- orthorhombic ordered W0.5Mo0.5N (Imm2): DFT-PBEsol density of states within about 0.2 eV of the Fermi energy 0.420 states/eV per atom
- monoclinic Ni5Ge3 (C2/c), uniaxial [001] strain of -1%: PET-OMAD-S (machine-learned potential) atomic volume 11.9 Å^3/atom
- tungsten(IV) sulfide (WS2), 2D sheet, ε_yy = +1.5%, other strain components zero, y in-plane and ⊥ shortest lattice vector: MACE-MPA-0 (machine-learned potential) strain energy per atom 1.952 meV/atom, σ_2D (uniaxial, tensile positive) 1.315 N/m
- Sc2Se3 (Pnma), -2% biaxial strain in the (100) plane: DFT-r2SCAN first-shell Sc bond distance (max.) 2.880 Å, lattice strain Δd/d_0 of the (100) planes 1.568 %
- rocksalt indium monoarsenide, uniaxial [110] strain of +0.8%: DFT-PBEsol density of states within about 0.2 eV of the Fermi energy 0.563 states/eV per atom, mean Fermi velocity ⟨v_F⟩ 8.460 10⁵ m/s, strain energy per atom 0.338 meV/atom, uniaxial stress (+ tensile, − compressive) 0.552 GPa
- tetragonal Mn5CdS (P4/mmm): DFT (LDA) (remark: doubtful: it includes the strain energy of another functional's geometry) formation energy 0.12 eV atom⁻¹
- tetragonal ordered Ba0.5Sr0.5ZrO3 (P4/mmm), biaxially strained by +1.5% in the (001) plane: LAK theoretical band gap 3.73 eV
- rhombohedral SrMgSe2 (R-3m): DFT-PBEsol lattice parameter along the a axis 4.125 Å, c lattice constant 20.17 Å, crystal density 4.524 g/cc, average nearest-neighbor distance 2.857 Å, minimum first-shell distance around Sr 3.047 Å, first-shell Sr bond distance (max.) 3.047 Å
- Hg2SeTe (R3m): DFT-PBE bulk modulus B_0 37 GPa
- trigonal NbSi7C4Ge4 (P3m1): PET-OMAD-S (machine-learned potential) (remark: without LO-TO splitting) highest phonon wavenumber at q = 0 (without LO–TO splitting) 836 cm-1
- tetragonal trisodium orthovanadate (Na3VO4) (I-42m), biaxially strained by +2.4% in the (001) plane: GW (G₀W₀@PBE) theoretical minimum direct band gap 6.691 eV
- tetragonal MnFe2Ni9 (P4/mmm): MACE-MPA-0 (machine-learned potential) (remark: without LO-TO splitting) highest phonon wavenumber at q = 0 (without LO–TO splitting) 268 cm-1
- tetragonal CoAl2 (I4/mmm): DFT (LDA) min. optical phonon freq. at Γ (imag. as negative) 237.1 cm-1
- orthorhombic titanium orthosilicate (TiSiO4) (Cmmm): DFT-PBE lattice parameter along the a axis 6.296 Å, lattice constant b 6.360 Å, c lattice constant 2.805 Å, crystal density 4.138 g/cc, average nearest-neighbor distance 1.840 Å, minimum first-shell distance around Si 1.820 Å
- defect chalcopyrite zinc gallium sulfide, uniaxial [100] strain of +0.5%: GLLB-SC direction-averaged hole mass m_h (harmonic mean) 0.507 m₀
- trigonal MnFe5Se6 (P-3m1): MACE-MPA-0 (machine-learned potential) bulk modulus B_0 60 GPa